Calculated properties

formula	space group	system	functional	remark	result
the reaction CHC* → CH* + C* on Ir(111)	-	-	r²SCAN+rVV10//rev-vdW-DF2	not checked against measurements	reaction energy for separately adsorbed reactants and products -0.79 eV
oxygen vacancy in amorphous indium–zinc oxide (In:Zn atomic ratio 5:1)	-	mean over samples	HSE06 + transition-state theory with r²SCAN prefactors	a learned potential made the glass; not checked against measurements	base-10 logarithm of the defect diffusivity in cm²/s at 100 °C in the +2 charge state -17.1; base-10 logarithm of the defect diffusivity in cm²/s at 200 °C in the +2 charge state -13.8; base-10 logarithm of the defect diffusivity in cm²/s at 300 °C in the +2 charge state -11.6; base-10 logarithm of the defect diffusivity in cm²/s at 400 °C in the +2 charge state -10.2
gas-phase ligand exchange Ir(acac)(CO)2 + SiH(CH3)3 → IrH(CO)2 + Si(CH3)3(OC(CH3)(CHC(CH3)(O)))	-	acac: acetylacetonate	ωB97X-D3(BJ)	-	length of the new iridium–hydrogen bond in the first reaction product 1.54 angstrom; Ir–H Mayer bond order in the first product (new bond) 0.97; Hirshfeld charge of Ir in the first product -0.01 e; length of the newly formed Si–O bond in the second product 1.68 angstrom; BO_Mayer(Si–O) of the new bond in product 2 1.01; Hirshfeld charge on Si in the second product 0.45 e
pristine Cu(111)	-	ordered monolayer of the thiol C11H24S (R-SH → RS* + ½ H2, R = undecyl)	rev-vdW-DF2	this kind of calculation missed its lab check; without the metal adatoms that real thiolates bind	SAM packing density with the lowest energy per adsorbate (3.64 vs 4.55 vs 5.21) 3.64 molecules/nm²
reaction Ru(EtCp)* → Ru* + (EtCp)* on Al-terminated RuAl(100)	-	-	optB88-vdW//rev-vdW-DF2	this method puts whole depositions too far uphill	reaction energy for separately adsorbed reactants and products 1.39 eV
α-cristobalite SiO2(101) with 4.9 single silanols per nm²	-	C atom (in a molecule with no bond to the surface; bonded to 3 H and C) of intact adsorbed BuNH2, coverage 0.61 per nm²	r²SCAN+rVV10	-	r(C-H) 1.09 angstrom; carbon–carbon bond length 1.52 angstrom; perpendicular height above the outermost heavy atom of the adsorbate-free substrate 2.4 angstrom
β-Si₃N₄(0001) with 6.0 OH/nm² and 6.0 NH/nm²	-	MoO2Cl2 adsorbed on a full inhibitor layer of bis(dimethylamino)dimethylsilane (bound by SiMe2(NMe2)2 + H* → SiC4H12N* + C2H7N; 2.0 per nm²), 1.50 nm² cell, gas at 10 Pa	transition-state theory on r²SCAN+rVV10	not checked against measurements; the slab has a lower form; with estimated vibrations	base-10 logarithm of the equilibrium fractional coverage of the intact adsorbate at 400 °C, without reactions -9.5
IGZO (InGaZnO₄)	P2/m, #10	Mg substitutional on Zn (MgZn), Ga and Zn ordered in rows, charge 0, Cs symmetry	HSE06 at r²SCAN's lattice	-	interatomic distance d_Mg–O from the defect Mg, averaged over 4 adjacent O atoms 1.982 angstrom
F_O defect in a-In-Ga-Zn-O with a cation ratio of In:Ga:Zn = 3:2:1	-	at an O site originally bonded to Ga at 1.86 Å, Ga at 1.95 Å, In at 2.15 Å, Fermi level at the conduction band minimum, against ½F2 and ½O2	HISS	a learned potential made the glass; not checked against measurements; one site in one model	E_form, charge state -1 0.45 eV
e + CrOF → F + CrO+ + 2e (dissociative ionization, gas phase)	-	-	PBE0-D3(BJ)//ωB97X-D3(BJ)	not checked against measurements	thermodynamic threshold energy at 0 K 13.66 eV
gas-phase reaction RhCl(PF3)2 → Rh(PF3)2 + Cl	-	-	ωB97M-V//PBE0-D3(BJ)	not checked against measurements	reaction enthalpy ΔrH at T = 298 K 356.2 kJ mol⁻¹
MgHg	Pm-3m, #221	r2SCAN structure	LAK + Boltzmann transport with a constant relaxation time	the same calculation in r2SCAN missed its lab check on Hall coefficients for a constant mean free path; the mean Hall coefficient's sign depends on the scattering that is assumed	low-field Hall coefficient R0 at T = 295 K -0.014 ×10⁻¹⁰ m³/C
wurtzite ZnO	P63mc	As on Zn's site, charge +2, spin 1/2, about C3v symmetry	DD-PBE0 on HSE06 geometries	this charge is never the stable one	net unpaired spin on all arsenic atoms combined 0.21 electrons; net unpaired spin on all oxygen atoms combined 0.70 electrons; net unpaired spin on all zinc atoms combined 0.08 electrons
asymmetric 35.4° grain boundary (1 -4 1)/(-11 -4 5) (Σ27) in bcc Nb	-	-	r2SCAN meta-GGA	may depend on the cell's size	largest-hole radius (distance to nearest atomic nucleus) 2.22 angstrom
the aqueous cleavage of the Si-N bond of Si(NH2)3-NHSiF3 (a cluster model of silicon nitride) by water (helped by H3PO4)	-	3 further explicit waters, etchant at 1 mol/L, associative path	B3LYP-D4/C-PCM	this method missed its lab check; probably overstates the barrier, as another protonated group would leave first; ωB97M-V's Si-N barriers are far below those from measured etch rates	Gibbs free energy increase at 25 °C between the two points that define the ωB97M-V barrier 106.8 kJ mol⁻¹
H-containing amorphous SiOCN (11 at.% H, simulated as Si₄₀O₄₀N₁₈C₁₀H₁₄)	-	reaction Si-N + HF → Si-F + H-N of one molecule with one Si-N bond, at one 1.72 Å bond picked as typical, with the attacked Si bonded to 2 O and 2 N, and the leaving N to 3 Si at angles of 118° and 118° to the bond	r²SCAN+rVV10	barely checked against measurements; the glass is a bond-switching model; other bonds change too; probably about 0.2 eV too low, to judge by coupled cluster on molecules; the highest of 2 saddles; the attacked bond doesn't fully break	transition-state energy relative to the gas-phase molecule and pristine glass 1.31 eV; activation energy relative to the molecule's lowest-energy state next to the bond 1.65 eV
ZrO₂:Al,Y (antipolar Pbca, Al = 6.25% of cations, Y = 6.25% of cations, compensating V_O = 3.12% of O sites)	-	stress-free, one quasi-random Zr28Al2Y2O62 cell	DFT-LDA	not checked against measurements	smallest of the three pseudocubic lattice parameters 5.011 angstrom; second-longest pseudocubic lattice parameter 5.034 angstrom; longest pseudocubic axis 5.163 angstrom
monoclinic HfO2	P21/c	interstitial N, charge +2, spin 1/2, about C1 symmetry, nucleus: Hf with 7 O at 2.03 to 2.26 Å and 1 N at 2.93 Å, 2.93 Å from the atom with the most spin	DD-PBE0 on HSE06 geometries	the isotropic part lacks core polarization	isotropic hyperfine coupling constant of ¹⁷⁷Hf 21.4 MHz; dipolar ¹⁷⁷Hf hyperfine coupling constant T (A∥ = a_iso + 2T) 1.68 MHz
free-standing α-Al₂O₃(10-10) thin film (corundum, R-3c, 12 cation layers)	-	indexed on a 4.8 × 4.8 × 13.0 Å cell, with 3 HF taken up on each face per 62 Å² cell	r²SCAN+rVV10	not checked against measurements	average bond length d_avg of surface O coordinated to 3 metal atoms 1.82 angstrom; mean net Bader charge of surface O coordinated to 3 metal atoms -1.64 e; mean d(M–OH) for surface OH bonded to 2 cations 1.88 angstrom; avg. OH Bader charge (at the surface, bound to 2 cations) -0.83 e; mean d(M–OH) for surface OH bonded to 3 cations 1.99 angstrom; avg. OH Bader charge (at the surface, bound to 3 cations) -0.84 e
4-atom In cluster on bare NiSi(010), in the setting Pnma, whose b is the shortest axis	-	lowest form found, unreacted with the surface	RPBE	the same calculation in r2SCAN+rVV10 missed its lab check; a larger cell may hold a lower, longer shape; the thin slab distorts; the surface is metastable, as it has a lower form	Eb = [n E_adatom/slab − E_cluster/slab − (n − 1) E_slab]/n -0.15 eV; E_(N−1) + E1 − EN (adsorbed clusters and isolated adatom) -0.38 eV; E_bind per atom, free-atom reference (positive = stable) 2.47 eV; E_frag (2 + 2 atoms, fragments adsorbed) -0.34 eV
nickel monoaluminide (NiAl)	Pm-3m, #221	randomly placed interstitial C atoms, 6.1 per 100 lattice sites, begun on the site that a DFT search chose	DFT (PBEsol)	the interstitials may not be on their most stable site; many interstitials left their starting site; a cell changed shape, which a film might not allow; not fully relaxed	crystallographic density Dx 5.88 g/cm³; volume change relative to the perfect crystal with the same number of lattice sites (uncertainty at least 0.5 percentage points) 5.2 %
gas-phase dissociative electron attachment e⁻ + MoCl4(PMe3) → MoCl4⁻ + PMe3	-	-	B2GP-PLYP-D3(BJ)//ωB97X-D3(BJ)	not checked against measurements	thermodynamic threshold energy at 0 K -1.06 eV
wurtzite-phase AlN in which 12.5% of the cations are replaced by magnesium and 12.5% by zirconium, with the substituents filling entire cation columns along the polar axis	-	stress-free, Al36Mg6Zr6N48 cell	r²SCAN+rVV10	-	static dielectric constant perpendicular to c at fixed strain 8.84; static dielectric constant along c at fixed strain 12.18
CH₃NH₂ on Si-terminated NiSi₂(111)	-	-	r²SCAN+rVV10//rev-vdW-DF2	the same calculation in rev-vdW-DF2 missed its lab check on binding energies	harmonic-oscillator adsorption free energy at 10 Pa, 200 °C -0.01 eV; harmonic-oscillator adsorption free energy at 10 Pa, 300 °C 0.24 eV; harmonic-oscillator adsorption free energy at 10 Pa, 400 °C 0.48 eV